Simulation summary

| Crystal | Symmetry | System | Theory | Remark | Result |
|---|---|---|---|---|---|
| Cr(CO)6 adsorbed on hydroxylated monoclinic HfO2(-111), with 2.3 terminal OH and 2.3 bridging OH per nm² | - | coverage 0.76 per nm², intact | rev-vdW-DF2//r²SCAN+rVV10 | not checked against measurements; a bond of the surface opens | adsorption energy (negative if bound) -0.78 eV |
| dried amorphous SiO2, with strained, exposed Si and 1.4 free OH per nm² | - | Ta atom (bonded to 5 Cl, and to O of the surface) of intact adsorbed TaCl5, coverage 0.69 per nm² | PBEsol ΔSCF on r²SCAN+rVV10 geometries | not checked against measurements; one small patch, and a learned potential made the glass; the surface is metastable, as it has a lower form; at best metastable, as a reacted form is lower; a bond of the surface opens; less sure for a transition metal in a compound | core-level Ta 4f7/2 binding-energy shift (relative to Ta bonded to 5 Cl in gaseous TaCl5) -2.35 eV |
| coincidence interface of Mo(110) with Ta-terminated WC-type TaN(0001) | - | 15:14 lattice match, 0.4° rotation, strains of 1.4% and -0.7% in TaN | r2SCAN | an idealized interface | lowest formation energy of an interfacial Mo vacancy (against bulk Mo) 2.91 eV; lowest formation energy of an interfacial Mo interstitial (against bulk Mo) 5.31 eV |
| InGaZnO4 (amorphous, low density, 4.75 g/cm³) | - | O atom (bonded to 2 Ga and 1 Zn; 2.86 Å from the defect) at an O vacancy holding one H (charge -1; as H on metal; the missing O was bonded to 1 In, 1 Ga and 1 Zn; nearest metals In at 2.0 Å, Zn at 2.0 Å, Ga at 2.0 Å, Ga at 3.0 Å and Zn at 3.7 Å) | r2SCAN | not checked against measurements; a learned potential made the glass; it may ionize in a larger cell; metals trap two of the electrons, and in HSE06 such forms are almost never as stable as charge +1; without the cell's charged background, about 0.2 eV higher per unit of positive charge; with the core hole its sign may differ | initial-state O 1s binding-energy shift (relative to its element's mean in the defect-free film) 0.43 eV; initial-state O 1s binding-energy shift (relative to the same atom without the defect) -0.03 eV |
| reaction 1/2 [RhCl(CO)2]2(g) + 1/3 H2(g) → Rh(s) + 2 CO(g) + 2/3 HCl(g) + 1/3 Cl(g) | - | - | ωB97M-V with measured sublimation enthalpies | this method missed its lab check | reaction enthalpy at 298 K 1.28 eV |
| reaction [Cd(H2O)7]²⁺ + C3H4N2 ⇌ [Cd(C3H4N2)(H2O)5]²⁺ + 2 H2O in aqueous solution | - | ligand, in any protonation state: pyrazole | ωB97M-V/C-PCM//B3LYP-D4 with no outer waters | the same calculation in ωB97M-V/SMD missed its lab check | log10 of the binding constant at 25 °C 3.4 |
| gas-phase dissociative electron attachment e⁻ + Si(OMe)3(OEt) → Si(OMe)3 + OEt⁻ | - | - | r²SCAN-D4//ωB97X-D3(BJ) | not checked against measurements | thermochemical threshold energy at 0 K 3.44 eV |
| C2 on the Co/Si-terminated CoSi(100) surface at an initial Si adatom coverage of 13.7 nm⁻² | - | cell cross-section 1.17 nm^2 | r²SCAN+rVV10//rev-vdW-DF2 | the same calculation in rev-vdW-DF2 missed its lab check on clean surfaces; the surface itself rearranges; the layer rearranges into a higher form than its reference, and a lower one may exist; the slab's lower magnetic state isn't used | formation energy (against CH4(g) and H2(g)) 4.64 eV; change in adsorption energy from the clean surface (positive if weaker) 0.51 eV |
| clean (110) surface of molybdenum | - | reaction OctSH → C8H17S* + H* (by C-H scission; OctSH = 1-octanethiol), simulation cell cross-section 1.54 nm² | optB88-vdW//r²SCAN+rVV10 | not checked against measurements | reaction energy (from the separated reactants to the adsorbed products) -2.42 eV |
| (110) surface of germanium with every outermost atom terminated by a single hydrogen atom | - | etch step (*Ge)(*GeH)2GeH + HF(g) + NH3(g) → (*Ge)(*GeH)2GeF + H2(g) + NH3(g) (HF replacing H, with NH3 as the proton's relay), supercell cross-section 1.36 nm² | RPBE//r²SCAN+rVV10 | r2SCAN+rVV10 missed its lab check on barriers | activation barrier (from the adsorbed state) 1.62 eV; transition-state energy (relative to the separated reactants) 1.13 eV; reverse barrier (from the adsorbed products) 1.45 eV |
| the Σ41 (540)[001] symmetric tilt grain boundary in diamond-cubic Si | - | - | HSE06 | not checked against measurements; may depend on the cell's size | grain boundary energy 0.624 J/m² |
| 5-layer stack of MoS2 in AbA BcB CbC AcA CaC stacking | - | stacking sequence read from the bottom up, capital letters denote anions | LDA | not checked against measurements; the LDA lacks long-range dispersion | interlayer binding energy (per interface) 12.73 meV/Å² |
| hydroxylated monoclinic ZrO2(-111), with 4.5 bridging OH per nm² | - | O atom (in C2H3O2; bonded to C, and to Zr of the surface) of reacted acetic acid (split into C2H3O2 (on Zr) and H (on O)), coverage 0.75 per nm² | HSE06 ΔSCF on r²SCAN+rVV10 geometries | not checked against measurements; other products may be lower | core-level O 1s binding-energy shift (relative to O bonded to C in gaseous AcOH) -1.80 eV |
| alpha-aluminium oxide | R-3c, No. 167 | N interstitial (N_i), charge +2, spin 1/2, about C1 symmetry, nucleus: O with 1 N at 1.37 Å and 3 Al at 1.97 to 2.15 Å, 1.37 Å from the atom with the most spin | PBEsol on HSE06 geometries | a lower, rearranged state exists | isotropic ¹⁷O hyperfine coupling a -4.92 MHz; axial ¹⁷O hyperfine coupling b (A∥ = a + 2b) -15.0 MHz; quadrupole coupling eQVzz/h of ¹⁷O -11.5 MHz; net spin on the atom (in its Voronoi cell) 0.079 electrons |
| zinc-blende gallium antimonide | F-43m, No. 216 | Sb-site C (C_Sb), defects of charge -1 at 1×10²⁰ cm⁻³, 300 K, single-mode relaxation time approximation, no scattering by free electrons or holes | PBEsol (partly with r²SCAN force constants) + T-matrix and Boltzmann transport | the same calculation in r2SCAN missed its lab check on dopants that give free carriers; the defect's scattering is probably a little low; the host's gap nearly or wholly closes in this functional | phonon frequency (below which 50% of the heat is carried) 0.96 THz; phonon mean free path (below which 50% of the heat is carried) 450 nm |
| Ir(MeCp)(chd) adsorbed on Ir(111) | - | chd: 1,3-cyclohexadiene | detailed balance with unit sticking on rev-vdW-DF2 | this method missed its lab check on binding energies | log10 of the desorption rate constant in s⁻¹ (200 °C) 5.9; log10 of the desorption rate constant in s⁻¹ (300 °C) 8.1; log10 of the desorption rate constant in s⁻¹ (400 °C) 9.6 |
| interstitial O in a stack of monoclinic HfO2(010) between Mo(110) electrodes with 5.6 more O per nm² | - | 3.3 Å deep in the electrode from interface 1, areal density 9.4×10¹³ cm⁻² | r2SCAN | one site in one model | length of the O atom's shortest bond, to Mo 1.97 Å; Bader charge of the O atom -1.29 e |
| a-Si3N4 with an areal density of 4.3 per nm² for NH2 and 4.3 per nm² for NH | - | reaction [C2H3O2]* + TiCl4 → Cl* + [C2H3O2]TiCl3 at a full inhibitor layer of acetic acid (bound by AcOH + NH2* → C2H3O2* + NH3; 4.3 per nm²), simulation cell cross-section 1.16 nm² | r²SCAN+rVV10 | one patch of a glass that a learned potential made; the slab has a lower form | Bader charge of the reacting Si atom at the transition state 3.21 e; Bader charge of the reacting O atom at the transition state -1.34 e; Bader charge of the reacting Ti atom at the transition state 2.05 e; Bader charge of the reacting Cl atom at the transition state -0.56 e |
| Ga–Zr pair (neutral atoms, isolated) | - | Φ = V/V_C, with V_C the bare-nucleus Coulomb repulsion, lowest electronic state found | scalar-relativistic r²SCAN | not checked against measurements; r2SCAN's free Zr atom has a configuration that isn't the lowest in CCSD(T) | screening function (1 Å apart) 0.00783; screening function (1.1 Å apart) 0.00562; screening function (1.2 Å apart) 0.00401; screening function (1.3 Å apart) 0.00285; screening function (1.4 Å apart) 0.00202; screening function (1.5 Å apart) 0.00142 |
| B1 La1 Ni4 | P6/mmm, No. 191 | cell and coordinates from the r²SCAN meta-GGA | PBEsol + Boltzmann transport with a constant mean free path | the same calculation in r2SCAN missed its lab check; so anisotropic that a polycrystal's value can lie far from the mean | apparent carrier density from the size of the mean Hall coefficient at 295 K 2.01 ×10²² cm⁻³; Hall mobility at 295 K per nm of mean free path 1.86 cm²/(V s) |
| gas-phase reaction W(NtBu)2Et2 → W(NtBu)2HEt + C2H4 | - | - | CCSD(T)//PBE0-D3(BJ) | not checked against measurements | reaction enthalpy at 298 K 110.5 kJ/mol |
| ionizing collision of an electron with a free VOF2 molecule producing VF2 + O⁺ + 2e | - | - | B2GP-PLYP-D3(BJ)//ωB97X-D3(BJ) | not checked against measurements | thermochemical threshold energy at 0 K 19.72 eV |
| gaseous Ru(CO)3(NH3) | - | name: amminetricarbonylruthenium | PBE0-D3(BJ)//ωB97X-D3(BJ) | not checked against measurements | vertical ionization energy 7.49 eV; adiabatic ionization energy 6.75 eV; vertical electron affinity 0.45 eV; adiabatic electron affinity 0.67 eV; anion vertical detachment energy 1.26 eV |
| isolated slab of 2 cation layers cleaved from bulk α-Ga2O3 (corundum, R-3c) along the (11-20) plane | - | indexing cell: 5.0 × 5.0 × 13.4 Å, adsorbates: none | PBEsol on r²SCAN+rVV10 geometries | not checked against measurements; it may have no barrier to the lower form; only metastable | surface energy (mean of both faces) 1.47 J/m2; energy relative to the bulk β (C2/m) phase 910.7 meV per cation; magnitude of the difference between its faces' vacuum levels 0.00 eV |
| the fcc Cu(111) / 1 atomic plane of rock-salt TiN(001) / fcc Cu(111) junction | - | listed from the bottom up, matched at 5:3:5 surface cells, strained by up to 2.3%, each crystal's close-packed rows turned from the last one's by 14° then 14°, the two leads aligned | r2SCAN | an idealized interface | interlayer spacing (between the lower Cu and the TiN) 2.35 Å; shortest Cu-N distance (between the lower Cu and the TiN) 2.15 Å; shortest Cu-Ti distance (between the lower Cu and the TiN) 2.50 Å |
| NH* + O* → OH* + N* on the silicon-terminated (112) surface of tetragonal WSi2 | - | - | harmonic transition-state theory on rev-vdW-DF2 | this method missed its lab check on barriers | log10 of the backward rate constant in s⁻¹ (300 °C, per site at unit coverages) 7.1 |
| c-indium sesquioxide | - | N interstitial (N_i), charge +1, C1 symmetry, local vibrational mode: the only one, mainly a stretch of O-N | RPBE at r²SCAN's lattice | its lab check passed, but had no case like this | harmonic wavenumber 1402 cm-1 |
| Re (hcp) bicrystal with a (10-16) symmetric tilt boundary, rotation axis [1-210] | - | - | PBEsol | the same calculation in r2SCAN missed its lab check; may depend on the cell's size | grain boundary energy 1.709 J/m² |
| an adatom of Se on free-standing monolayer InSe | - | - | HSE06 | the same atoms are lower as another defect; not checked against measurements | binding energy of the free neutral atom to the sheet (positive if bound) 1.16 eV |
| CH2CCHCCH* dissociation into CH2CCHC* and CH* on the Ni/Si-terminated NiSi(111) surface | - | - | r²SCAN+rVV10//rev-vdW-DF2 | not checked against measurements | reaction energy (each species adsorbed separately) 0.38 eV |
| HZO (HfZrO4) | Cmmm, No. 65 | P interstitial (P_i) | HSE06 | - | distance from the P atom to its nearest neighbour, O (charge +5) 1.55 Å; distance from the P atom to its nearest neighbour, O (charge +3) 1.59 Å; distance from the P atom to its nearest neighbour, O (charge -1) 1.84 Å; distance from the P atom to its nearest neighbour, Hf (charge -3) 2.51 Å; distance from the P atom to its nearest neighbour, Hf (charge -4) 2.50 Å; distance from the P atom to its nearest neighbour, Hf (charge -5) 2.46 Å |
| 4H-silicon carbide | - | Si-site Au (Au_Si), at a hexagonal (h) Si lattice site, total spin moment 3 μB in the 0 charge state and 2 μB in the -1 charge state | r2SCAN | such values missed their lab check | relaxation energy (charge 0, from the geometry of charge -1) 0.25 eV; Huang Rhys factor (charge 0, from the geometry of charge -1) 5.1; effective phonon energy (charge 0, along the 0/-1 configuration coordinate) 36 meV; relaxation energy (charge -1, from the geometry of charge 0) 0.25 eV; Huang Rhys factor (charge -1, from the geometry of charge 0) 5.0; effective phonon energy (charge -1, along the 0/-1 configuration coordinate) 37 meV |